TiN(111) with a full O layer on the sites of the next N layer and one third of the O terminated by H, versus amorphous SiO2 (4.1 OH/nm²), initial uptake of (1,3-cyclohexadiene)(p-cymene)ruthenium with no inhibitor, precursor partial pressure 10 Pa | transition-state theory on r2SCAN+rVV10 (no better than guessing on published processes) (remark: this method missed its lab check on sticking probabilities; first steps on ideal surfaces, not a film's selectivity; one patch of a glass that a learned potential made; the limits are for a further step that takes 1 s or no time; the slab has a lower form; this approach missed its lab check on selectivity; uptake on SiO2 may be too low) | lower-bound estimate of the decadic logarithm of the uptake-rate ratio of oxidised TiN to SiO2 at 150 °C -9.5 | lower-bound estimate of the decadic logarithm of the uptake-rate ratio of oxidised TiN to SiO2 at 250 °C -9.0 | lower-bound estimate of the decadic logarithm of the uptake-rate ratio of oxidised TiN to SiO2 at 350 °C -7.2 | upper limit of log10 of the uptake rate on oxidised TiN over that on SiO2 at 150 °C 7.1 | upper limit of log10 of the uptake rate on oxidised TiN over that on SiO2 at 250 °C 5.1 | upper limit of log10 of the uptake rate on oxidised TiN over that on SiO2 at 350 °C 6.7